Q: What does DFT (r2SCAN) give for the (O_C–Be_Si) defect complex in 4H-SiC [P6_3mc] (lowest formation energy configuration for each q) (remark: not checked against measurements)?
A: The relaxation volume of the defect with charge 0 is -2.7 Å³, the biaxial strain coefficient of the formation energy, (001) plane, tensile strain positive, charge state q = 0 is 38 meV/%, the strain derivative of the defect formation energy for uniaxial stress along [100] (tensile strain positive), charge state 0, minimum over defect orientations is -7 meV/% and the dE_f/dε for uniaxial stress ∥ [100] (ε > 0 in tension, q = 0, max. over orientations) is 60 meV/%.

Q: What does DD-r2SCAN give for the (N_O–N_O) defect complex in o-HfO2 [Pca2_1] (lowest formation energy configuration for each q) (remark: not checked against measurements)?
A: The Ω_rel for q = +1 with E_F at the valence-band maximum is 5.5 Å³ and the relaxation volume in charge state +1 with the Fermi level at the conduction band minimum is 7.3 Å³.

Task: estimate the DFT (r2SCAN) result for a Ni_i center in HfSiO4 [I4_1/amd] (at the energy minimum of the migration path) (remark: not checked against measurements).
Answer: Ω_rel for q = +2 with E_F at the valence-band maximum 7.5 Å³ and relaxation volume in charge state +2 with the Fermi level at the conduction band minimum 15.4 Å³

Q: What does DFT (r2SCAN) give for a vanadium-on-gallium substitution in monoclinic Ga2O3 (lowest formation energy configuration for each q) (remark: not checked against measurements)?
A: The Ω_rel for q = +2 with E_F at the valence-band maximum is 1.8 Å³, the relaxation volume in charge state +2 with the Fermi level at the conduction band minimum is 16.2 Å³, the linear strain dependence of the formation energy under in-plane biaxial tension on (001), defect charge +2, Fermi level pinned at the valence band edge is -35 meV/% and the first derivative of the defect formation energy with respect to tensile strain, [100] uniaxial stress, q = +2, Fermi level pinned at the top of the valence band is -12 meV/%.